Calculations on gaseous AlF with PBE0-D3(BJ) yield a dipole moment of 1.47 D, a HOMO energy of -7.19 eV, a calculated HOMO-LUMO gap of 5.79 eV, a zero-point energy of 4.7 kJ/mol, a standard entropy at 298 K of 215 J/(mol K) and a harmonic wavenumber of the strongest infrared band of 778 cm-1.
With PBE0-D3(BJ), we obtain for gaseous Ti(NEtMe)4 a dipole moment of 0.10 D, a HOMO energy of -5.70 eV, a calculated HOMO-LUMO gap of 5.26 eV, a zero-point energy of 1155.6 kJ/mol, a standard entropy at 298 K of 714 J/(mol K) and a harmonic wavenumber of the strongest infrared band of 2969 cm-1.
With scalar-relativistic r²SCAN, we obtain for an isolated pair of neutral Ne and S atoms (lowest electronic state found, positive if the S end is positive) a dipole moment (0.1 Å apart) of 3.41 D, a dipole moment (0.125 Å apart) of 2.76 D, a dipole moment (0.15 Å apart) of 2.23 D, a dipole moment (0.2 Å apart) of 1.59 D, a dipole moment (0.25 Å apart) of 1.31 D and a dipole moment (0.3 Å apart) of 1.26 D.
With scalar-relativistic r²SCAN, we obtain for an isolated pair of neutral Kr and Zr atoms (lowest electronic state found, positive if the Zr end is positive) a dipole moment (2.2 Å apart) of -2.06 D, a dipole moment (2.4 Å apart) of -2.10 D, a dipole moment (2.6 Å apart) of -1.99 D, a dipole moment (2.8 Å apart) of -1.77 D and a dipole moment (3 Å apart) of -1.48 D.